An In atom (bonded to 5 O; to 6 O without the defect; 3.03 Å from the defect) at an O vacancy holding one H (charge +1; as H on metal; the missing O was bonded to 2 In and 2 Zn; nearest metals Zn at 1.7 Å, Zn at 2.0 Å, In at 2.1 Å, In at 3.0 Å and In at 3.5 Å) in amorphous InGaZnO₄ quenched at 270 K/ps was studied in HSE06 on r2SCAN geometries (remark: such values missed their lab check, which had only other elements; a learned potential made the glass; the sign means little, as η is near 1), where its C_Q(¹¹⁵In) equals 312 MHz.